According to r2SCAN, an O atom (bonded to 2 Ga and 2 Zn; to 1 Ga and 2 Zn without the defect; 3.17 Å from the defect) at an O vacancy (charge 0; the missing O was bonded to 1 Ga and 3 Zn; nearest metals Ga at 1.4 Å, Zn at 2.0 Å, Zn at 2.4 Å, Zn at 2.5 Å and Ga at 3.4 Å) in a-Ga-Zn-O (cation ratio Ga:Zn = 1:2) (remark: such values missed their lab check; a learned potential made the glass; includes a lasting rearrangement of the glass) has a ¹⁷O quadrupole coupling constant (C_Q) of 3.41 MHz and an electric field gradient asymmetry parameter of 0.74.
According to PBEsol on HSE06 geometries, the W_{In}-V_{Zn} associate in monoclinic indium gallium zinc oxide in P2/m (Ga and Zn ordered in rows, charge 0, spin 1/2, on the In site with 6 O at a mean 2.19 Å, about C1 symmetry, nucleus: In with 6 O at 2.15 to 2.23 Å, 3.34 Å from the atom with the most spin) (remark: sensitive to the k-mesh) has a ¹¹⁵In nuclear quadrupole coupling constant of 201 MHz and a Voronoi atomic spin population ρ of 0.025 electrons.